Q: What does r²SCAN give for monoclinic AuFe₂Pt₆ (space group C2/m)?
A: The N_3d(EF) of Fe in states/(eV·Fe atom) is 0.76, the N_5d(EF) of Pt in states/(eV·Pt atom) is 0.60 and the N_5d(EF) of Au in states/(eV·Au atom) is 0.16.

Q: What does r²SCAN give for Ca3LaIr2 (space group C2/m)?
A: The N_3d(EF) of Ca in states/(eV·Ca atom) is 0.32, the N_5d(EF) of La in states/(eV·La atom) is 0.52, the N_4f(EF) of La in states/(eV·La atom) is 0.059 and the N_5d(EF) of Ir in states/(eV·Ir atom) is 0.29.

Task: estimate the r²SCAN result for tetragonal HfSi₂Ta₂Zr (space group I4mm).
Answer: N_5d(EF) of Hf in states/(eV·Hf atom) 0.45, N_4d(EF) of Zr in states/(eV·Zr atom) 0.50, N_5d(EF) of Ta in states/(eV·Ta atom) 0.53 and N_3p(EF) of Si in states/(eV·Si atom) 0.12

Q: What does r²SCAN give for orthorhombic Ge₃La₃Zn (space group Imm2)?
A: The N_5d(EF) of La in states/(eV·La atom) is 0.71, the N_4f(EF) of La in states/(eV·La atom) is 0.062, the N_3d(EF) of Zn in states/(eV·Zn atom) is 0.010, the N_4s(EF) of Ge in states/(eV·Ge atom) is 0.024 and the N_4p(EF) of Ge in states/(eV·Ge atom) is 0.11.

Q: What does r²SCAN give for monoclinic AgLa₂Ru (space group P2/m)?
A: The N_5d(EF) of La in states/(eV·La atom) is 0.62, the N_4f(EF) of La in states/(eV·La atom) is 0.077, the N_4d(EF) of Ru in states/(eV·Ru atom) is 0.41 and the N_4d(EF) of Ag in states/(eV·Ag atom) is 0.033.

Task: estimate the r²SCAN result for TiVC (space group Pnma).
Answer: N_3d(EF) of Ti in states/(eV·Ti atom) 0.56, N_3d(EF) of V in states/(eV·V atom) 0.83 and N_2p(EF) of C in states/(eV·C atom) 0.060

Task: estimate the r²SCAN result for monoclinic Mo₅Nb₂V₅ (space group C2/m).
Answer: N_4d(EF) of Nb in states/(eV·Nb atom) 0.53, N_3d(EF) of V in states/(eV·V atom) 0.94 and N_4d(EF) of Mo in states/(eV·Mo atom) 0.42

Task: estimate the r²SCAN result for cubic Ga₁₆Pt₇Zr₆ (space group Fm3̄m).
Answer: N_4d(EF) of Zr in states/(eV·Zr atom) 0.57, N_5d(EF) of Pt in states/(eV·Pt atom) 0.17, N_4s(EF) of Ga in states/(eV·Ga atom) 0.046 and N_4p(EF) of Ga in states/(eV·Ga atom) 0.17

Q: What does r²SCAN give for monoclinic IrPPt (space group P2₁/c)?
A: The N_5d(EF) of Ir in states/(eV·Ir atom) is 0.32, the N_5d(EF) of Pt in states/(eV·Pt atom) is 0.19 and the N_3p(EF) of P in states/(eV·P atom) is 0.13.

Task: estimate the r²SCAN result for Y7Ir2S2 (space group Imm2).
Answer: N_4d(EF) of Y in states/(eV·Y atom) 0.64, N_5d(EF) of Ir in states/(eV·Ir atom) 0.19 and N_3p(EF) of S in states/(eV·S atom) 0.025

Q: What does r²SCAN give for Mg2Zn2Ga (space group Immm)?
A: The N_3d(EF) of Zn in states/(eV·Zn atom) is 0.007, the N_4s(EF) of Ga in states/(eV·Ga atom) is 0.026 and the N_4p(EF) of Ga in states/(eV·Ga atom) is 0.28.

Task: estimate the r2SCAN+rVV10 result for Ag2SnSbS4 (space group Pmn21).
Answer: N_4d(EF) of Ag in states/(eV·Ag atom) 0.34, N_5s(EF) of Sn in states/(eV·Sn atom) 0.22, N_5p(EF) of Sn in states/(eV·Sn atom) 0.15, N_5s(EF) of Sb in states/(eV·Sb atom) 0.040, N_5p(EF) of Sb in states/(eV·Sb atom) 0.19 and N_3p(EF) of S in states/(eV·S atom) 0.49

Q: What does r²SCAN give for hexagonal Ga₃Ge₂RhY₃ (space group P6̄2m)?
A: The N_4d(EF) of Y in states/(eV·Y atom) is 0.40, the N_4d(EF) of Rh in states/(eV·Rh atom) is 0.26, the N_4s(EF) of Ga in states/(eV·Ga atom) is 0.028, the N_4p(EF) of Ga in states/(eV·Ga atom) is 0.15, the N_4s(EF) of Ge in states/(eV·Ge atom) is 0.023 and the N_4p(EF) of Ge in states/(eV·Ge atom) is 0.080.

Task: estimate the r²SCAN result for CoSi64 (space group P-43m).
Answer: N_3d(EF) of Co in states/(eV·Co atom) 1.28 and N_3p(EF) of Si in states/(eV·Si atom) 0.015

Task: estimate the r²SCAN result for tetragonal NdO₄Pd₂ (space group I4₁/a).
Answer: N_5d(EF) of Nd in states/(eV·Nd atom) 0.058, N_4d(EF) of Pd in states/(eV·Pd atom) 1.06 and N_2p(EF) of O in states/(eV·O atom) 0.45

Task: estimate the r²SCAN result for tetragonal FeGaMnRh (space group P4̄m2).
Answer: N_3d(EF) of Mn in states/(eV·Mn atom) 0.27, N_3d(EF) of Fe in states/(eV·Fe atom) 1.17, N_4d(EF) of Rh in states/(eV·Rh atom) 0.43, N_4s(EF) of Ga in states/(eV·Ga atom) 0.011 and N_4p(EF) of Ga in states/(eV·Ga atom) 0.20

Task: estimate the r²SCAN result for LaNiPtAl5 (space group Imm2).
Answer: N_5d(EF) of La in states/(eV·La atom) 0.42, N_4f(EF) of La in states/(eV·La atom) 0.092, N_3d(EF) of Ni in states/(eV·Ni atom) 0.27, N_5d(EF) of Pt in states/(eV·Pt atom) 0.15 and N_3p(EF) of Al in states/(eV·Al atom) 0.20

Q: What does r²SCAN give for orthorhombic AgAu₆Ca₃Ge₄ (space group Imm2)?
A: The N_3d(EF) of Ca in states/(eV·Ca atom) is 0.28, the N_4d(EF) of Ag in states/(eV·Ag atom) is 0.071, the N_5d(EF) of Au in states/(eV·Au atom) is 0.083, the N_4s(EF) of Ge in states/(eV·Ge atom) is 0.048 and the N_4p(EF) of Ge in states/(eV·Ge atom) is 0.38.

Q: What does r²SCAN give for monoclinic AuGe₃Sr₃ (space group C2/m)?
A: The N_4d(EF) of Sr in states/(eV·Sr atom) is 0.27, the N_5d(EF) of Au in states/(eV·Au atom) is 0.089, the N_4s(EF) of Ge in states/(eV·Ge atom) is 0.009 and the N_4p(EF) of Ge in states/(eV·Ge atom) is 0.34.

Task: estimate the r2SCAN+rVV10 result for hexagonal AsAuBa (space group P6₃/mmc).
Answer: N_5d(EF) of Ba in states/(eV·Ba atom) 0.016, N_5d(EF) of Au in states/(eV·Au atom) 0.018, N_4s(EF) of As in states/(eV·As atom) 0.002 and N_4p(EF) of As in states/(eV·As atom) 0.055

Q: What does r²SCAN give for orthorhombic Cr₁₄MoV (space group Cmmm)?
A: The N_3d(EF) of V in states/(eV·V atom) is 0.35, the N_4d(EF) of Mo in states/(eV·Mo atom) is 0.17 and the N_3d(EF) of Cr in states/(eV·Cr atom) is 0.098.

Task: estimate the r²SCAN result for orthorhombic Al₃CoY (space group Pnma).
Answer: N_4d(EF) of Y in states/(eV·Y atom) 0.58, N_3d(EF) of Co in states/(eV·Co atom) 0.75 and N_3p(EF) of Al in states/(eV·Al atom) 0.25

Q: What does r²SCAN give for tetragonal FeGa₂Rh (space group P4/mmm)?
A: The N_3d(EF) of Fe in states/(eV·Fe atom) is 0.29, the N_4d(EF) of Rh in states/(eV·Rh atom) is 0.22, the N_4s(EF) of Ga in states/(eV·Ga atom) is 0.015 and the N_4p(EF) of Ga in states/(eV·Ga atom) is 0.067.

Q: What does r²SCAN give for tetragonal Ga₂LaPt₂ (space group P4/nmm)?
A: The N_5d(EF) of La in states/(eV·La atom) is 0.88, the N_4f(EF) of La in states/(eV·La atom) is 0.11, the N_5d(EF) of Pt in states/(eV·Pt atom) is 0.39, the N_4s(EF) of Ga in states/(eV·Ga atom) is 0.067 and the N_4p(EF) of Ga in states/(eV·Ga atom) is 0.58.

Task: estimate the r²SCAN result for orthorhombic Al₂Ti₃V (space group Cmmm).
Answer: N_3d(EF) of Ti in states/(eV·Ti atom) 0.82, N_3d(EF) of V in states/(eV·V atom) 1.19 and N_3p(EF) of Al in states/(eV·Al atom) 0.14

Q: What does r²SCAN give for orthorhombic In₂ScZr (space group Cmmm)?
A: The N_3d(EF) of Sc in states/(eV·Sc atom) is 0.61, the N_4d(EF) of Zr in states/(eV·Zr atom) is 0.90, the N_5s(EF) of In in states/(eV·In atom) is 0.023 and the N_5p(EF) of In in states/(eV·In atom) is 0.17.

Task: estimate the r²SCAN result for orthorhombic GeMn₂Pt₅ (space group Pbam).
Answer: N_3d(EF) of Mn in states/(eV·Mn atom) 0.084, N_5d(EF) of Pt in states/(eV·Pt atom) 0.11, N_4s(EF) of Ge in states/(eV·Ge atom) 0.028 and N_4p(EF) of Ge in states/(eV·Ge atom) 0.16

Task: estimate the r²SCAN result for hexagonal Ge₂In₃La₃Rh (space group P6̄2m).
Answer: N_4p(EF) of Ge in states/(eV·Ge atom) 0.089

Task: estimate the r²SCAN result for cubic CuHfInRh (space group F4̄3m).
Answer: N_5d(EF) of Hf in states/(eV·Hf atom) 0.96, N_4d(EF) of Rh in states/(eV·Rh atom) 0.45, N_3d(EF) of Cu in states/(eV·Cu atom) 0.20, N_5s(EF) of In in states/(eV·In atom) 0.026 and N_5p(EF) of In in states/(eV·In atom) 0.39

Q: What does r²SCAN give for Hf4SnC2Bi (space group P-6m2)?
A: The N_5d(EF) of Hf in states/(eV·Hf atom) is 0.50, the N_5s(EF) of Sn in states/(eV·Sn atom) is 0.036, the N_5p(EF) of Sn in states/(eV·Sn atom) is 0.29, the N_2p(EF) of C in states/(eV·C atom) is 0.066, the N_6s(EF) of Bi in states/(eV·Bi atom) is 0.033 and the N_6p(EF) of Bi in states/(eV·Bi atom) is 0.42.

Task: estimate the r²SCAN result for cubic Al₁₆Fe₇Zr₆ (space group Fm3̄m).
Answer: N_4d(EF) of Zr in states/(eV·Zr atom) 0.77, N_3d(EF) of Fe in states/(eV·Fe atom) 0.75 and N_3p(EF) of Al in states/(eV·Al atom) 0.18

Task: estimate the r²SCAN result for CaYZn2Al2 (space group P-3m1).
Answer: N_3d(EF) of Ca in states/(eV·Ca atom) 0.44, N_4d(EF) of Y in states/(eV·Y atom) 0.66, N_3d(EF) of Zn in states/(eV·Zn atom) 0.014 and N_3p(EF) of Al in states/(eV·Al atom) 0.45